DFT results

Task: estimate the r²SCAN+rVV10 result for NaNiO$_{2}$ (010) in P2$_{1}$/c (d$_{slab}$ = 7.5 Å).
Answer: density of electronic states g(E) within roughly 0.2 eV on either side of the Fermi level 0.259 states/eV per atom, spin polarization near the Fermi level 99.83 % and maximum site-projected spin moment 1.498 Bohr magnetons

Q: What does rVV10 give for a sheet of TaMo2S3Se3 in Cm (1 layer)?
A: The density of electronic states g(E) within roughly 0.2 eV on either side of the Fermi level is 0.409 states/eV per atom.

Q: What does HSE06 hybrid DFT give for TaAl (10-10) in P6$_{3}$/mmc (d$_{slab}$ = 12.6 Å)?
A: The density of electronic states g(E) within roughly 0.2 eV on either side of the Fermi level is 0.368 states/eV per atom.

Task: estimate the HSE06 hybrid DFT result for MgLaPd$_{2}$Ge$_{2}$ in P-3m1.
Answer: density of electronic states g(E) within roughly 0.2 eV on either side of the Fermi level 0.428 states/eV per atom

Q: What does DFT-LDA give for TaW$_{2}$Mo in Immm?
A: The density of electronic states g(E) within roughly 0.2 eV on either side of the Fermi level is 0.413 states/eV per atom and the mean Fermi velocity ⟨v$_{F}$⟩ is 7.640 10⁵ m/s.

Q: What does BEEF-vdW give for the (100) surface of TaRh2 in Cmmm (7.8 Å film)?
A: The density of electronic states g(E) within roughly 0.2 eV on either side of the Fermi level is 0.862 states/eV per atom.

Q: What does DFT (PBEsol) give for Ca$_{3}$Mg$_{3}$In$_{2}$Ga (10-10) in P-62m (d$_{slab}$ = 20.6 Å) (remark: doubtful)?
A: The density of electronic states g(E) within roughly 0.2 eV on either side of the Fermi level is 0.581 states/eV per atom.

Q: What does HSE06 hybrid DFT give for BaNiCu$_{2}$ (11-20) in R-3m (d$_{slab}$ = 6.2 Å)?
A: The density of electronic states g(E) within roughly 0.2 eV on either side of the Fermi level is 0.462 states/eV per atom.

Task: estimate the DFT-LDA result for Mg$_{3}$Zr$_{4}$ in I4/mmm.
Answer: density of electronic states g(E) within roughly 0.2 eV on either side of the Fermi level 0.693 states/eV per atom

Task: estimate the DFT-LDA result for the (0001) surface of Ti3Nb2Al2 in R-3m (13.3 Å film).
Answer: density of electronic states g(E) within roughly 0.2 eV on either side of the Fermi level 1.187 states/eV per atom

Task: estimate the BLYP result for SrLaO$_{4}$ in Cm.
Answer: density of electronic states g(E) within roughly 0.2 eV on either side of the Fermi level 1.191 states/eV per atom

Q: What does r2SCAN meta-GGA give for MgTaRh$_{2}$ in P4/mmm?
A: The density of electronic states g(E) within roughly 0.2 eV on either side of the Fermi level is 0.707 states/eV per atom and the mean Fermi velocity ⟨v$_{F}$⟩ is 4.071 10⁵ m/s.

Q: What does r²SCAN+SOC give for TaNbWMo in P4mm?
A: The density of electronic states g(E) within roughly 0.2 eV on either side of the Fermi level is 0.640 states/eV per atom and the mean Fermi velocity ⟨v$_{F}$⟩ is 6.825 10⁵ m/s.

Q: What does DFT (PBEsol) give for the (110) surface of Zr3ZnO in Cmcm (12.9 Å film)?
A: The density of electronic states g(E) within roughly 0.2 eV on either side of the Fermi level is 0.827 states/eV per atom.

Q: What does HSE06 hybrid DFT give for a (010) thin film of Cu$_{3}$GeO$_{4}$ (~11 Å thick, indexed on the ordered crystal's axes, outermost O replaced by S)?
A: The density of electronic states g(E) within roughly 0.2 eV on either side of the Fermi level is 0.085 states/eV per atom, the spin polarization near the Fermi level is -8.58 % and the maximum site-projected spin moment is 0.452 Bohr magnetons.

Task: estimate the HSE06 hybrid DFT result for Fe$_{2}$Pt$_{3}$Ni (110) in P4/mmm (d$_{slab}$ = 5.7 Å) (remark: doubtful: the run may have ended in a false, metastable or unconverged electronic or spin state).
Answer: density of electronic states g(E) within roughly 0.2 eV on either side of the Fermi level 0.243 states/eV per atom, spin polarization near the Fermi level -16.74 % and maximum site-projected spin moment 3.575 Bohr magnetons

Q: What does DFT (PBEsol) give for the (010) surface of MgY3Ir3Zn2 in Amm2 (12.2 Å film)?
A: The density of electronic states g(E) within roughly 0.2 eV on either side of the Fermi level is 0.413 states/eV per atom.

Q: What does DFT (PBEsol) give for Pd$_{3}$In in P6$_{3}$/mmc?
A: The density of electronic states g(E) within roughly 0.2 eV on either side of the Fermi level is 0.817 states/eV per atom.

Task: estimate the vdW-DF-C09 result for the (010) surface of AgCuAl in P21/m (11.0 Å film) (remark: doubtful).
Answer: density of electronic states g(E) within roughly 0.2 eV on either side of the Fermi level 0.255 states/eV per atom

Q: What does HSE06 hybrid DFT give for Pd$_{6}$AuSb$_{2}$ (010) in C2/m (d$_{slab}$ = 6.2 Å)?
A: The density of electronic states g(E) within roughly 0.2 eV on either side of the Fermi level is 0.316 states/eV per atom.

Task: estimate the r²SCAN+rVV10 result for W$_{3}$Cr (110) in Fm-3m (d$_{slab}$ = 8.7 Å) (remark: doubtful).
Answer: density of electronic states g(E) within roughly 0.2 eV on either side of the Fermi level 0.874 states/eV per atom

Q: What does HSE06 hybrid DFT give for RhPdZnGa (110) in P4mm (d$_{slab}$ = 6.4 Å)?
A: The density of electronic states g(E) within roughly 0.2 eV on either side of the Fermi level is 0.256 states/eV per atom.

Task: estimate the r²SCAN+SOC result for LaY$_{4}$P$_{5}$ (001) in Immm (d$_{slab}$ = 10.0 Å).
Answer: density of electronic states g(E) within roughly 0.2 eV on either side of the Fermi level 0.208 states/eV per atom

Q: What does HSE06 hybrid DFT give for Ir$_{3}$Rh$_{2}$ (110) in I4/mmm (d$_{slab}$ = 7.6 Å)?
A: The density of electronic states g(E) within roughly 0.2 eV on either side of the Fermi level is 1.233 states/eV per atom.

Q: What does DFT (PBEsol) give for YNiCuSi$_{2}$ (100) in I-4m2 (d$_{slab}$ = 9.8 Å)?
A: The density of electronic states g(E) within roughly 0.2 eV on either side of the Fermi level is 0.590 states/eV per atom.

Q: What does HISS give for delafossite RhPdO$_{2}$ (10-10) (d$_{slab}$ = 5.2 Å)?
A: The density of electronic states g(E) within roughly 0.2 eV on either side of the Fermi level is 0.239 states/eV per atom.

Q: What does r²SCAN+SOC give for Ba$_{5}$Ca (101) in P4/mmm (d$_{slab}$ = 13.7 Å)?
A: The density of electronic states g(E) within roughly 0.2 eV on either side of the Fermi level is 1.527 states/eV per atom.

Task: estimate the HSE06 hybrid DFT result for Zr$_{2}$Co$_{2}$Au (100) in P4/mbm (d$_{slab}$ = 3.4 Å).
Answer: density of electronic states g(E) within roughly 0.2 eV on either side of the Fermi level 0.391 states/eV per atom, spin polarization near the Fermi level 26.33 % and maximum site-projected spin moment 1.712 Bohr magnetons

Q: What does r²SCAN+SOC give for YScTe (100) in P4/nmm (d$_{slab}$ = 8.4 Å)?
A: The density of electronic states g(E) within roughly 0.2 eV on either side of the Fermi level is 0.923 states/eV per atom.

Task: estimate the HSE06 hybrid DFT result for Y$_{3}$PdZn$_{2}$ (110) in P4/mmm (d$_{slab}$ = 9.9 Å).
Answer: density of electronic states g(E) within roughly 0.2 eV on either side of the Fermi level 0.683 states/eV per atom

Q: What does HSE06 hybrid DFT give for BaPtAl$_{2}$ (001) in Cmcm (d$_{slab}$ = 11.0 Å)?
A: The density of electronic states g(E) within roughly 0.2 eV on either side of the Fermi level is 0.447 states/eV per atom.

Task: estimate the r2SCAN meta-GGA result for TaRu$_{5}$Si$_{4}$ (101) in P4/mmm (d$_{slab}$ = 11.4 Å).
Answer: density of electronic states g(E) within roughly 0.2 eV on either side of the Fermi level 0.386 states/eV per atom